Computed values

Task: estimate the PET-OMAD-S+D3(BJ) (machine-learned potential) result for C14H16Ag2N6O8 in P-1, no. 2 (at 2 GPa).
Answer: lowest ω_opt(Γ) (< 0 if imaginary) -39.66 cm-1

Task: estimate the PET-OMat-S (machine-learned potential) result for AgFe4MnSe8 in F-43m, no. 216 (remark: not the ground state).
Answer: lowest ω_opt(Γ) (< 0 if imaginary) -25.00 cm-1

Task: estimate the MACE-MPA-0 (machine-learned potential) result for Ru3Pt2Ni in C2/m.
Answer: lowest ω_opt(Γ) (< 0 if imaginary) 83.61 cm-1

Q: What does HSE give for Pd2AuSn in P4/mmm, no. 123?
A: The lowest ω_opt(Γ) (< 0 if imaginary) is 55.92 cm-1.

Q: What does rVV10 give for CS2 in P42/mnm, no. 136 (at 2 GPa)?
A: The lowest ω_opt(Γ) (< 0 if imaginary) is 79.74 cm-1.

Q: What does SevenNet-0 (machine-learned potential) give for GdY3Ti4O12 in Pm, no. 6 (remark: not the ground state)?
A: The lowest ω_opt(Γ) (< 0 if imaginary) is 71.53 cm-1.

Task: estimate the GGA-PBEsol result for La6Sb3PSe2 in C2/m, no. 12.
Answer: lowest ω_opt(Γ) (< 0 if imaginary) 51.35 cm-1

Task: estimate the MACE-MPA-0+D3(BJ) (machine-learned potential) result for LiYO2 in P4/nmm.
Answer: lowest ω_opt(Γ) (< 0 if imaginary) -62.10 cm-1

Q: What does PET-OMat-S+D3(BJ) (machine-learned potential) give for BiInS3 in R3m?
A: The lowest ω_opt(Γ) (< 0 if imaginary) is 45.65 cm-1.

Q: What does PET-OMAD-S+D3(BJ) (machine-learned potential) give for ordered InSe0.5S0.5 in P-3m1, no. 164?
A: The lowest ω_opt(Γ) (< 0 if imaginary) is 23.49 cm-1.

Q: What does GGA-PBEsol give for RuCoCu2Al6 in P3m1, no. 156?
A: The lowest ω_opt(Γ) (< 0 if imaginary) is 97.87 cm-1.

Task: estimate the PET-OMat-S (machine-learned potential) result for ordered Zn0.25Cd0.75Te in Pm-3m, no. 221.
Answer: lowest ω_opt(Γ) (< 0 if imaginary) -63.22 cm-1

Q: What does GGA-PBEsol give for AgFeSnSe4 in Imma, no. 74?
A: The lowest ω_opt(Γ) (< 0 if imaginary) is 43.34 cm-1.

Q: What does PET-OMat-S (machine-learned potential) give for Ti5Mn3 in P4/mmm, no. 123?
A: The lowest ω_opt(Γ) (< 0 if imaginary) is 50.17 cm-1.

Task: estimate the PET-OMat-S (machine-learned potential) result for In2S2Se in I41md, no. 109.
Answer: lowest ω_opt(Γ) (< 0 if imaginary) 23.11 cm-1

Q: What does PET-OMat-S (machine-learned potential) give for V2WMo2 in R-3m?
A: The lowest ω_opt(Γ) (< 0 if imaginary) is 171.5 cm-1.